First-principles data

With HSE, we obtain for an O vacancy near the interface of amorphous La2O3 on amorphous HfO2 (5.4 Å into the amorphous HfO2 from interface 1, at a site bonded to 3 Hf) (remark: one site in one model; the carrier is trapped on other atoms nearby; this method missed its lab check) an isotropic Hf-177 hyperfine coupling of the atom with the most spin (charge state -1) of -11.9 MHz.